{"formula": "c-Si", "case": "H-Pd pair (H_i–Pd_Si), charge 0, spin 1/2, about C1 symmetry, nucleus: Pd with 1 H at 1.66 Å and 4 Si at 2.33 to 2.44 Å, part of the defect, 2.41 Å from the atom with the most spin", "xc": "r2SCAN on HSE06 geometries", "net spin on the atom (in its Voronoi cell) [electrons]": 0.174}
{"formula": "4H-SiC", "sg": "P63mc, hexagonal", "case": "Si-site Ni, 4H polytype, charge -1, spin 3/2, on the hexagonal site of Si, about C3v symmetry, nucleus: Ni with 4 C at 1.97 to 1.99 Å, part of the defect and with the most spin", "xc": "HSE06", "net spin on the atom (in its Voronoi cell) [electrons]": 1.735, "net s spin on the atom (in its PAW sphere) [electrons]": 0.003, "net p spin on the atom (in its PAW sphere) [electrons]": 0.089, "net d spin on the atom (in its PAW sphere) [electrons]": 1.499}